[HSE06-D3(BJ)//r2SCAN+rVV10] amorphous SiO2 with 4.1 OH per nm², reaction O-H* + SiH3(NSi2H6) → O-SiH2(NSi2H6)* + H2, 1.45 nm² cell (remark: r2SCAN+rVV10 missed its lab check on barriers; one patch of a glass that a learned potential made; the slab has a lower form): activation barrier (from the adsorbed state) = 1.61 eV, transition-state energy (relative to the separated reactants) = 0.69 eV
[optB88-vdW//r2SCAN+rVV10] Si(100)-(2×1):H with one H per dimer atom, reaction Si-H* + butanal → Si-(butanal·H)*, supercell area of 1.18 nm² (remark: r2SCAN+rVV10 missed its lab check on barriers): activation barrier (from the adsorbed state) = 1.14 eV, transition-state energy (relative to the separated reactants) = 0.68 eV